First-principles data

At the HSE03 level, Mg₃ZnO₄ [R3̄m] shows a calculated bandgap energy of 4.92 eV.
According to DFT (PBE), HfSi₂N₄ [I4̄2d] has a wavenumber of the lowest-lying optical phonon at the Brillouin zone centre (negative if imaginary) of 63.86 cm^-1, a mean electronic dielectric constant ε∞ of 6.476, an isotropically averaged refractive index n(λ → ∞) of 2.545 and a refractive index difference ne − no of -0.111.